First-principles data

We ran rev-vdW-DF2 on HCOOH adsorbed on a (111) rhodium surface already carrying 1.9 ethylcyclopentadienyl ligands per square nanometer (lateral cell area: 1.57 nm²) and found that its shortest O-Rh distance (adsorbate O, surface Rh) is 2.23 Å, its length of the longest O-C bond within the adsorbed species is 1.31 Å, its d_C–H of the adsorbed species is 1.11 Å and its d_O–H of the adsorbed species is 1.05 Å.